DFT results

LaYOs4 (F-43m), neutral Y vacancy, 48-atom cell
functional: hybrid DFT (HSE06)
DOS within ~0.4 eV of EF: 0.835 states/eV per atom

La2RhIn8 (P4/mmm, no. 123), silver incorporated on the indium sublattice (Ag_In) (site 2 of 3), 6.25% Ag doping
functional: rev-vdW-DF2
remark: doubtful: the average over energy may be far from the value at the Fermi level itself, and can even change the other way
DOS within ~0.4 eV of EF: 0.430 states/eV per atom

Y2Pt3CuGe4 (P-4m2, no. 115), neutral copper antisite on the yttrium site (Cu_Y), 30-atom supercell
functional: hybrid DFT (HSE06)
DOS within ~0.4 eV of EF: 0.342 states/eV per atom

Hf4GePN2 (P-6m2, no. 187), neutral oxygen interstitial (O_i), 32-atom supercell
functional: hybrid DFT (HSE06)
DOS within ~0.4 eV of EF: 0.256 states/eV per atom

Hf3Zr3Ti2N8 (Cm), neutral N vacancy (next to 2 Hf, 2 Ti and 2 Zr), 48-atom cell
functional: DFT-PBEsol
DOS within ~0.4 eV of EF: 0.364 states/eV per atom

HfMn4P2 (P42/mnm, no. 136)
functional: hybrid DFT (HSE06)
DOS within ~0.4 eV of EF: 0.430 states/eV per atom

Nb4GaC3 (P63/mmc, no. 194)
functional: LAK
DOS within ~0.4 eV of EF: 0.314 states/eV per atom

Sr2Au4ZnAl3 (P-4m2), Ag substituting for Au (site 2 of 3), 12.5% Ag
functional: DFT-PBEsol
DOS within ~0.4 eV of EF: 0.517 states/eV per atom

Pd7Cu (Fm-3m, no. 225)
functional: PBEsol+SOC
DOS within ~0.4 eV of EF: 1.367 states/eV per atom

Co3Ni3In2 (Fmmm)
functional: DFT (LDA)
DOS within ~0.4 eV of EF: 1.371 states/eV per atom
degree of spin polarisation around EF: -61.31 %
maximum atom-resolved spin moment: 1.365 Bohr magnetons

Ti2FeRh5B2 (P4/mbm, no. 127)
functional: hybrid DFT (HSE06)
DOS within ~0.4 eV of EF: 0.271 states/eV per atom
degree of spin polarisation around EF: -31.56 %
maximum atom-resolved spin moment: 3.481 Bohr magnetons

Nb3Ru (P4/mmm, no. 123)
functional: MS-PBEl
DOS within ~0.4 eV of EF: 0.594 states/eV per atom

Pd8AuSn6 (R-3, no. 148), zinc incorporated on the palladium sublattice (Zn_Pd) (12-fold site), sublattice concentration 1/16
functional: r2SCAN+SOC
DOS within ~0.4 eV of EF: 0.333 states/eV per atom

ZrNbAl4 (F-43m, no. 216), titanium incorporated on the zirconium sublattice (Ti_Zr), sublattice concentration 1/4
functional: OFR2
DOS within ~0.4 eV of EF: 0.437 states/eV per atom

Mn2CoAl2B2 (Cmmm)
functional: HISS
DOS within ~0.4 eV of EF: 0.212 states/eV per atom
degree of spin polarisation around EF: -15.93 %
maximum atom-resolved spin moment: 1.013 Bohr magnetons

LaCoGa6 (P4/mmm, no. 123), germanium incorporated on the gallium sublattice (Ge_Ga) (next to 2 Co and 3 Ga), sublattice concentration 1/24
functional: DFT-PBEsol
DOS within ~0.4 eV of EF: 0.397 states/eV per atom